| crystal | space group | case | method | remark | result |
|---|---|---|---|---|---|
| NpRh2Ge2 | I4/mmm | +1.5% uniaxial strain along [001] | PBEsol+SOC | - | density of states within about 0.2 eV of the Fermi level 1.462 states/eV per atom; largest spin moment on one atom 3.304 μB; largest orbital moment on one atom, in size 3.274 μB |
| rhombohedral Sc$_{4}$Ru | #166 | - | PBEsol+SOC | - | density of states within about 0.2 eV of the Fermi level 1.135 states/eV per atom |
| BaCdBiBr | P4/nmm | - | r2SCAN meta-GGA | - | density of states within about 0.2 eV of the Fermi level 0.108 states/eV per atom |
| rhombohedral In$_{4}$AuSb$_{5}$ | #166 | - | HSE06 hybrid DFT | doubtful | density of states within about 0.2 eV of the Fermi level 0.443 states/eV per atom |
| Hf2CoCu3Al2 | P3m1 | +1.6% uniaxial strain along [11-20] | r2SCAN+rVV10 | - | density of states within about 0.2 eV of the Fermi level 0.484 states/eV per atom; energy relative to the unstrained cell 2.560 meV/atom; uniaxial stress, positive in tension 3.447 GPa |
| hexagonal ZrPo | #194 | +1.5% [1$\bar{1}$00] uniaxial strain, lateral dimensions fixed | DFT (PBEsol) | - | density of states within about 0.2 eV of the Fermi level 0.343 states/eV per atom; energy relative to the unstrained cell 2.043 meV/atom; uniaxial stress, positive in tension 1.769 GPa |
| rhombohedral HfTi$_{3}$CrC$_{5}$ | #160 | -0.75% (0001) biaxial strain | DFT (PBEsol) | - | density of states within about 0.2 eV of the Fermi level 0.282 states/eV per atom; energy relative to the unstrained cell 2.055 meV/atom; mean in-plane stress, positive in tension -4.211 GPa |
| La3Zn2Hg4 | C2/m | on the lattice of La3Zn2In4 | vdW-DF2 | - | density of states within about 0.2 eV of the Fermi level 1.002 states/eV per atom |
| hexagonal Na$_{2}$Cd$_{2}$GeSn | #187 | - | DFT (PBEsol) | - | density of states within about 0.2 eV of the Fermi level 0.322 states/eV per atom |
| Nb2MoRu4Ag | P4/mmm | -2% biaxial strain in the (001) plane | rSCAN | - | density of states within about 0.2 eV of the Fermi level 0.805 states/eV per atom |
| cubic MnCo$_{2}$Pb | #225 | - | r2SCAN+SOC | - | density of states within about 0.2 eV of the Fermi level 0.661 states/eV per atom; largest spin moment on one atom 3.598 μB; largest orbital moment on one atom, in size 0.041 μB |
| hexagonal BaZn$_{2}$Si | #194 | in the unit cell of BaLi$_{2}$Si | vdW-DF3-opt2 | - | density of states within about 0.2 eV of the Fermi level 0.416 states/eV per atom |